Task: estimate the RPBE result for germanium at the coincidence interface joining Ru(0001) to β-Si3N4(0001) (one solute atom per 1.58 nm², matched at 25:3 surface cells, rotated by 30°, Si3N4 strained by 2.6% and 2.6%) (remark: the same calculation in r2SCAN missed its lab check; an idealized interface, with no sites tried inside the Si3N4; the fracture surfaces are metastable; includes a transfer of charge that parted faces wouldn't have).
Answer: solute-induced change in the work of separation per solute atom in the Rice-Wang model, solute on the Si3N4 side after fracture (negative = embrittling) 0.95 eV

Q: What does RPBE give for Ti substituting for Ni at the coincidence interface of NiAl(110) with bcc Ta(110) (one solute atom per 0.70 nm², matched at 2:3 surface cells, rotated by 0°, Ta strained by 0.1% and 0.1%) (remark: the same calculation in r2SCAN missed its lab check; an idealized interface, with no sites tried inside the Ta; the conductor would break within itself first)?
A: The Rice-Wang ΔW_sep per solute, solute retained on the cleaved Ta surface (< 0 embrittling) is 0.74 eV.